First-principles data

We ran DFT (r2SCAN) on a P interstitial (P_i) in tetragonal Hf3Sn in I4/mmm and found that its single-atom phosphorus binding energy in the host is 0.00 eV, its partial atomic volume of a single added P atom is 22.7 Å3 and its difference in total cell magnetic moment (with minus without one interstitial P atom) is 0.00 μ_B.

We ran r²SCAN+rVV10 on interstitial P in Ge2AsTe6 in C2/c (remark: with the framework broken) and found that its single-atom phosphorus binding energy in the host is -0.31 eV.

When a P interstitial (P_i) in hexagonal Ru7B3 in P6_3mc is calculated with DFT (r2SCAN), the single-atom phosphorus binding energy in the host is -1.60 eV, the partial atomic volume of a single added P atom is 14.4 Å3 and the difference in total cell magnetic moment (with minus without one interstitial P atom) is 0.00 μ_B.

We ran DFT (r2SCAN) on a P interstitial (P_i) in Ta3AlC2 MAX phase and found that its single-atom phosphorus binding energy in the host is -2.73 eV, its partial atomic volume of a single added P atom is 16.2 Å3 and its difference in total cell magnetic moment (with minus without one interstitial P atom) is 0.00 μ_B.

We ran DFT (r2SCAN) on a P interstitial (P_i) in monoclinic Ti4GeSi3 in P2_1/m and found that its single-atom phosphorus binding energy in the host is -2.66 eV, its partial atomic volume of a single added P atom is 16.4 Å3 and its difference in total cell magnetic moment (with minus without one interstitial P atom) is 0.00 μ_B.

When a P interstitial (P_i) in cubic Lu2Ru2O7 in Fd-3m is calculated with DFT (r2SCAN) (remark: may include the filling of a band), the single-atom phosphorus binding energy in the host is 0.43 eV.

We ran DFT (r2SCAN) on interstitial P in MoRu3 in P-6m2 and found that its single-atom phosphorus binding energy in the host is -1.87 eV, its partial atomic volume of a single added P atom is 17.5 Å3 and its difference in total cell magnetic moment (with minus without one interstitial P atom) is 0.00 μ_B.

We ran DFT (r2SCAN) on a P interstitial (P_i) in orthorhombic Ni9GaB8 in Cmcm (remark: with one B atom pushed out of its site, with the framework broken) and found that its single-atom phosphorus binding energy in the host is -1.85 eV.

When interstitial P in Hf4CN3 in R-3m is calculated with DFT (r2SCAN) (remark: with one N atom pushed out of its site), the single-atom phosphorus binding energy in the host is -5.22 eV and the partial atomic volume of a single added P atom is 21.5 Å3.

We ran DFT (r2SCAN) on a P interstitial (P_i) in orthorhombic Pd9Si2 in Pnma and found that its single-atom phosphorus binding energy in the host is 1.44 eV, its partial atomic volume of a single added P atom is 14.1 Å3 and its difference in total cell magnetic moment (with minus without one interstitial P atom) is 0.00 μ_B.

We ran DFT (r2SCAN) on a P interstitial (P_i) in tetragonal WSi2 (remark: with the framework broken) and found that its single-atom phosphorus binding energy in the host is -6.66 eV.

When interstitial P in LiTaO2 in P63/mmc is calculated with DFT (r2SCAN) (remark: may include the filling of a band), the single-atom phosphorus binding energy in the host is -6.01 eV.

When a P interstitial (P_i) in rhombohedral Hf3N in R-3c is calculated with DFT (r2SCAN), the single-atom phosphorus binding energy in the host is 0.82 eV, the partial atomic volume of a single added P atom is 14.7 Å3 and the difference in total cell magnetic moment (with minus without one interstitial P atom) is 0.00 μ_B.

When a P interstitial (P_i) in hexagonal WCo7 in P-6m2 is calculated with DFT (r2SCAN) (remark: with the framework broken), the single-atom phosphorus binding energy in the host is -0.86 eV.

When a P interstitial (P_i) in tetragonal Co14Al in P4_2/mnm is calculated with DFT (r2SCAN), the single-atom phosphorus binding energy in the host is -0.68 eV, the partial atomic volume of a single added P atom is 14.7 Å3 and the difference in total cell magnetic moment (with minus without one interstitial P atom) is -1.71 μ_B.

When a P interstitial (P_i) in Ti2SiC MAX phase is calculated with DFT (r2SCAN) (remark: sensitive to the k-mesh), the single-atom phosphorus binding energy in the host is -0.83 eV.